First-principles data

At the LAK with a full core hole on r2SCAN geometries level, an O atom (neighbours Zn at 1.98 Å (which has 4 O), Zn at 1.99 Å (4 O), Zn at 2.00 Å (4 O), Zn at 2.06 Å (4 O)) in amorphous indium-zinc oxide (1:5 In:Zn) (defect-free, quenched sample 1, 1 eV broadening, energy scale calibrated to ZnO's measured peak) (remark: not checked against measurements; a learned potential made the glass) shows an O K-edge absorption cross section at the 1st of 3 peaks of 1.25 Mb, an O K-edge XAS peak cross-section (peak 2 of 3) of 0.53 Mb and a photoabsorption cross-section σ at the 3rd of 3 O K-edge peaks of 0.40 Mb.

According to r2SCAN with half a core hole, an O atom (neighbours Ga at 1.81 Å (which has 4 O), Zn at 1.88 Å (4 O), Zn at 2.05 Å (4 O); 2.63 Å from the defect) at an O vacancy (charge +2; the missing O was bonded to 2 In and 1 Ga; nearest metals In at 2.3 Å, Ga at 2.7 Å, In at 2.8 Å, Ga at 3.1 Å and Ga at 3.3 Å) in amorphous oxide with a metal composition of In:Ga:Zn = 1:4:1 (1 eV broadening, energy scale calibrated to ZnO's measured peak) (remark: not checked against measurements; a learned potential made the glass) has an O K-edge absorption cross section at the 1st of 3 peaks of 1.25 Mb, an O K-edge XAS peak cross-section (peak 2 of 3) of 1.02 Mb and a photoabsorption cross-section σ at the 3rd of 3 O K-edge peaks of 0.54 Mb.

According to r2SCAN with a full core hole, an O atom (neighbours Zn at 1.98 Å (which has 4 O), Zn at 2.02 Å (4 O), In at 2.17 Å (5 O), In at 2.37 Å (6 O)) in amorphous In-Zn oxide (In:Zn = 1:3) (defect-free, quenched sample 6, 1 eV broadening, energy scale calibrated to ZnO's measured peak) (remark: not checked against measurements; a learned potential made the glass) has an O K-edge absorption cross section at the 1st of 3 peaks of 0.92 Mb, an O K-edge XAS peak cross-section (peak 2 of 3) of 0.88 Mb and a photoabsorption cross-section σ at the 3rd of 3 O K-edge peaks of 0.42 Mb.

According to r2SCAN with half a core hole, an O atom (neighbours Ga at 1.81 Å (which has 4 O), Ga at 1.83 Å (4 O), In at 2.21 Å (5 O)) in amorphous indium-gallium oxide (1:2 In:Ga) (defect-free, quenched sample 3, 1 eV broadening, energy scale calibrated to ZnO's measured peak) (remark: not checked against measurements; a learned potential made the glass) has an O K-edge absorption cross section at the 1st of 3 peaks of 1.31 Mb, an O K-edge XAS peak cross-section (peak 2 of 3) of 0.86 Mb and a photoabsorption cross-section σ at the 3rd of 3 O K-edge peaks of 0.51 Mb.

According to r2SCAN with a full core hole, an O atom (neighbours Ga at 1.82 Å (which has 4 O), Ga at 1.86 Å (5 O), Ga at 2.16 Å (5 O)) in amorphous-phase Ga$_{2}$O$_{3}$ (defect-free, quenched sample 6, rearranged to a lower form, 1 eV broadening, energy scale calibrated to ZnO's measured peak) (remark: not checked against measurements; a learned potential made the glass) has an O K-edge absorption cross section at the 1st of 3 peaks of 0.97 Mb, an O K-edge XAS peak cross-section (peak 2 of 3) of 0.78 Mb and a photoabsorption cross-section σ at the 3rd of 3 O K-edge peaks of 0.35 Mb.

At the r2SCAN with a full core hole level, an O atom (neighbours Ga at 1.82 Å (which has 4 O), Zn at 2.04 Å (5 O), In at 2.11 Å (6 O)) in amorphous oxide with a metal composition of In:Ga:Zn = 1:3:2 (defect-free, quenched sample 5, 1 eV broadening, energy scale calibrated to ZnO's measured peak) (remark: not checked against measurements; a learned potential made the glass) shows an O K-edge absorption cross section at the 1st of 5 peaks of 0.92 Mb, an O K-edge XAS peak cross-section (peak 2 of 5) of 0.96 Mb, a photoabsorption cross-section σ at the 3rd of 5 O K-edge peaks of 0.45 Mb, a σ$_{peak}$ (O K-edge, peak 4 of 5) of 0.39 Mb and a σ$_{peak}$ (O K-edge, peak 5 of 5) of 0.45 Mb.

At the LAK with a full core hole on r2SCAN geometries level, the mean spectrum of 8 random O atoms in amorphous oxide with a metal composition of In:Ga:Zn = 10:1:1 (defect-free, quenched sample 6, 1 eV broadening, energy scale calibrated to ZnO's measured peak) (remark: not checked against measurements; a learned potential made the glass) shows an O K-edge absorption cross section at the 1st of 2 peaks of 0.93 Mb and an O K-edge XAS peak cross-section (peak 2 of 2) of 0.70 Mb.

According to r2SCAN with a full core hole, an O atom (neighbours Ga at 1.81 Å (which has 4 O), Zn at 1.94 Å (5 O), Zn at 1.99 Å (3 O); 2.85 Å from the defect) at an O vacancy (charge 0; the missing O was bonded to 1 In, 1 Ga and 1 Zn; nearest metals In at 1.7 Å, Zn at 2.0 Å, Ga at 2.1 Å, Zn at 2.8 Å and Ga at 3.1 Å) in a-InGaZnO$_{4}$ model prepared by cooling at 3 K/ps (1 eV broadening, energy scale calibrated to ZnO's measured peak) (remark: not checked against measurements; a learned potential made the glass; it may ionize in a larger cell) has an O K-edge absorption cross section at the 1st of 3 peaks of 1.14 Mb, an O K-edge XAS peak cross-section (peak 2 of 3) of 0.59 Mb and a photoabsorption cross-section σ at the 3rd of 3 O K-edge peaks of 0.47 Mb.

At the r2SCAN with a full core hole level, an O atom (of a hydroxyl; neighbours In at 2.24 Å (which has 6 O), In at 2.28 Å (5 O), In at 2.33 Å (6 O); H at 1.004 Å; 1.0 Å from the defect) at interstitial H (charge +1; as a hydroxyl; nearest metals In at 2.6 Å, In at 2.6 Å, In at 2.6 Å, In at 2.8 Å and In at 3.2 Å) in amorphous indium-gallium oxide (3:1 In:Ga) (1 eV broadening, energy scale calibrated to ZnO's measured peak) (remark: not checked against measurements; a learned potential made the glass; includes a lasting rearrangement of the glass) shows an O K-edge absorption cross section at the 1st of 2 peaks of 0.71 Mb and an O K-edge XAS peak cross-section (peak 2 of 2) of 1.45 Mb.

At the r2SCAN with a full core hole level, an O atom (of a hydroxyl; neighbours Zn at 2.06 Å (which has 4 O), In at 2.23 Å (6 O), In at 2.28 Å (5 O); H at 0.982 Å; 0.98 Å from the defect) at interstitial H (charge +1; as a hydroxyl; nearest metals In at 2.4 Å, Zn at 2.5 Å, In at 2.6 Å, Zn at 2.9 Å and In at 3.2 Å) in amorphous indium-zinc oxide (5:1 In:Zn) (1 eV broadening, energy scale calibrated to ZnO's measured peak) (remark: not checked against measurements; a learned potential made the glass) shows an O K-edge absorption cross section at the 1st of 2 peaks of 1.20 Mb and an O K-edge XAS peak cross-section (peak 2 of 2) of 0.46 Mb.

According to r2SCAN with half a core hole, an O atom (neighbours Zn at 1.94 Å (which has 4 O), In at 2.10 Å (5 O), Zn at 2.15 Å (4 O), Zn at 2.18 Å (5 O), Zn at 2.26 Å (5 O)) in amorphous indium-zinc oxide (1:2 In:Zn) (defect-free, quenched sample 5, 1 eV broadening, energy scale calibrated to ZnO's measured peak) (remark: not checked against measurements; a learned potential made the glass) has an O K-edge absorption cross section at the 1st of 3 peaks of 1.12 Mb, an O K-edge XAS peak cross-section (peak 2 of 3) of 1.03 Mb and a photoabsorption cross-section σ at the 3rd of 3 O K-edge peaks of 0.72 Mb.

According to LAK with a full core hole on r2SCAN geometries, an O atom (of a hydroxyl; neighbours In at 2.07 Å (which has 5 O), In at 2.15 Å (6 O); H at 0.989 Å; 0.99 Å from the defect) at interstitial H (charge +1; as a hydroxyl; nearest metals Zn at 2.4 Å, In at 2.6 Å, In at 2.7 Å, In at 2.7 Å and Zn at 3.0 Å) in amorphous In-Zn oxide (In:Zn = 2:1) (1 eV broadening, energy scale calibrated to ZnO's measured peak) (remark: not checked against measurements; a learned potential made the glass; includes a lasting rearrangement of the glass) has an O K-edge XAS cross section at the maximum of the sole peak of 1.30 Mb.